Calculated properties

Formula, Symmetry, System, Theory, Remark, Mean electron effective mass [electron masses]
Ge4S2TeSe, Cm, -, GLLB-SC, doubtful, 0.25
monoclinic InSe, -, "two-dimensional (2D) nanosheet, 4-layer slab", LDA, -, 0.29